We ran r2SCAN+rVV10 on indium-site niobium in zinc-blende indium(III) phosphide and found that its Bader charge of the Nb atom (defect charge +2) is 1.61 e, its Bader charge of the Nb atom (defect charge +1) is 1.50 e and its Bader charge of the Nb atom (defect charge 0) is 1.36 e.
We ran HSE06 on Nb_Zr defect in a free-standing 1T-ZrSe2 monolayer (remark: such sites, shapes and spins missed their lab check) and found that its Bader charge of the Nb atom (charge -1) is 1.57 e, its net spin moment (charge -2) is 3 μB, its distance from the Nb atom to its nearest neighbour, Se (charge -2) is 2.70 Å and its Bader charge of the Nb atom (charge -2) is 1.44 e.
When indium-site niobium in ordered In0.125Al0.875N (Cm) (ordered alloy) is calculated with r2SCAN, the Bader charge of the Nb atom (defect charge +2) is 2.41 e, the Bader charge of the Nb atom (defect charge +1) is 2.08 e and the Bader charge of the Nb atom (defect charge 0) is 1.72 e.
We ran r2SCAN+rVV10 on molybdenum-site niobium in hexagonal molybdenum ditelluride and found that its Bader charge of the Nb atom (defect charge -1) is 1.17 e.
When Nb on Sn's site in alpha-SnO (P4/nmm) is calculated with r2SCAN+rVV10 (remark: this charge state isn't settled), the Bader charge of the Nb atom (defect charge +1) is 1.92 e.
We ran r2SCAN on Nb on Zn's site in wurtzite ZnO (P63mc) and found that its Bader charge of the Nb atom (defect charge +3) is 2.72 e.
We ran r2SCAN+rVV10 on tungsten-site niobium in 2H-tungsten disulphide and found that its Bader charge of the Nb atom (defect charge -1) is 1.65 e.
We ran r2SCAN on Nb on Si's site in GeSi3 (P-4m2) (an ordered alloy, on the 2g site with 2 Si + 2 Ge neighbours at a mean 2.38 Å) (remark: may be far off, from a poor partition) and found that its Bader charge of the Nb atom (defect charge +1) is 0.96 e, its Bader charge of the Nb atom (defect charge 0) is 0.92 e and its Bader charge of the Nb atom (defect charge -1) is 0.89 e.
When yttrium-site niobium in cubic yttria (Ia-3) (8a site, CN = 6 (O), d_avg = 2.28 Å) is calculated with r2SCAN (remark: may be far off, from a poor partition), the Bader charge of the Nb atom (defect charge +2) is 2.88 e, the Bader charge of the Nb atom (defect charge +1) is 2.48 e, the Bader charge of the Nb atom (defect charge 0) is 2.03 e and the Bader charge of the Nb atom (defect charge -1) is 1.55 e.